DFT results

ordered Sr0.5Ca0.5CuAs (P-3m1, trigonal), +0.75% [0001] uniaxial strain | GGA-PBEsol | DOS within ~0.2 eV of EF 0.129 states/eV per atom | total energy per atom referenced to zero strain 0.146 meV per atom | uniaxial stress (tension positive) 0.552 GPa